Simulation summary

## tin(IV) oxide in P4_2/nmc, #137
PET-OMat-S (machine-learned potential) results
frequency of the lowest Γ-point optical mode (negative values denote imaginary frequencies): 49.87 cm⁻¹